Simulation summary

Formula & Space group & Case & Theory & Remark & Result \\
\hline
zero-bias MIM junction of FE ZrO$_{2}$(111) (Pca2_1) with Ru(0001) on both sides & - & 6 cation planes thick, hcp Ru strained to fit the film, abrupt single-domain model, polarization counted from cubic fluorite, with 1/2 O removed and 1/2 N added for each outermost cation at its top interface, polarized toward the top interface & TASK on r2SCAN+rVV10 geometries & not checked against measurements & electron barrier shift ΔΦ$_{e}$ at the upper interface (nonstoichiometric minus stoichiometric) -0.47 eV \\
β-Si$_{3}$N$_{4}$ & - & Al–Al defect pair ($\mathrm{Al_{Si}}$–$\mathrm{Al_{Si}}$), charge -1, spin 1/2, about Cs symmetry, nucleus: Al with 4 N at 1.81 to 1.87 Å, part of the defect, 1.87 Å from the atom with the most spin, mean of 2 alike & HSE & the isotropic part lacks core polarization & smallest-magnitude principal value of the ²⁷Al hyperfine tensor -22.5 MHz; aluminum-27 A-tensor principal value ranked second by magnitude -23.6 MHz; principal ²⁷Al hyperfine coupling of largest magnitude -24.3 MHz \\
amorphous indium gallium zinc oxide with an atomic ratio of In:Ga:Zn = 1:3:6 & - & O atom (neighbours Ga at 1.83 Å (which has 4 O), Ga at 2.00 Å (4 O), In at 2.22 Å (6 O); 5.35 Å from the defect) at an O vacancy holding one H (charge 0; as H on metal; the missing O was bonded to 1 Ga and 3 Zn; nearest metals Zn at 1.5 Å, Ga at 2.0 Å, Zn at 2.5 Å, Ga at 3.1 Å and Zn at 3.1 Å) & r²SCAN & not checked against measurements; a learned potential made the glass; this form is never the stable one in HSE06 & ¹⁷O Fermi contact term -38.7 MHz; smallest-magnitude principal value of the ¹⁷O hyperfine tensor -28.1 MHz; intermediate-magnitude principal value of the ¹⁷O hyperfine tensor -28.3 MHz; ¹⁷O hyperfine principal value (largest in magnitude) -59.5 MHz \\
reaction Sc(Me-amd)3* → Sc(Me-amd)2* + Me-amd* on Al/Sc-terminated Al3Sc(111) precovered with 2.0 Me-amd per nm² & - & 2.03 nm² cell, Me-amd: N,N'-dimethylacetamidinate & optB88-vdW//rev-vdW-DF2 & the same calculation in rev-vdW-DF2 missed its lab check on clean surfaces' barriers; the layer rearranges into a higher form than its reference, and a lower one may exist & forward activation barrier from the adsorbed reactant 0.93 eV \\
Au & Fm-3m & Ti migration by the vacancy mechanism, on Au's site, paired with a vacancy of Au & r²SCAN & not checked against measurements & binding energy of the solute–vacancy pair (positive values mean binding) 0.04 eV \\
dissociation of adsorbed HCOOH into adsorbed HCOO and H on Rh(211) at an EtCp precoverage of 1.7 nm⁻² & - & 1.78 nm² cell & optB88-vdW//rev-vdW-DF2 & not checked against measurements & reaction energy for separately adsorbed reactants and products -0.91 eV \\
2H-MoTe2 (P63/mmc) with Br on 2.08% of the Te sites (5.4×10²⁰ cm⁻³) & - & bulk layered crystal, periodic array of neutral dopants, at the undoped r2SCAN+rVV10 lattice, site symmetry m, no spin-orbit coupling & LAK on r2SCAN+rVV10 geometries & not checked against measurements; another form is close in energy, and other methods may prefer it & energy of the lowest minority-spin VBM-derived level relative to the undoped VBM -0.028 eV; spectral weight of the lowest VBM-derived level (minority spin) 68 %; ΔE on doping, 2nd-lowest split VBM level (minority spin) 0.022 eV; spectral weight of the 2nd-lowest sublevel of the split VB edge for minority spin 27 % \\
gas-phase dissociative ionization e⁻ + Ru(allyl)Br(CO) → Ru(allyl)Br + CO⁺ + 2 e⁻ & - & - & CCSD(T)//ωB97X-D3(BJ) & not checked against measurements; some of this molecule's thresholds have a large triples correction & thermochemical onset at 0 K 16.10 eV \\